DFT results

At the PBEsol level, a WC-type MoN(11-20) slab (space group #187) (8.6 Å film) shows a density of electronic states g(E) within roughly 0.2 eV on either side of the Fermi level of 0.635 states/eV per atom.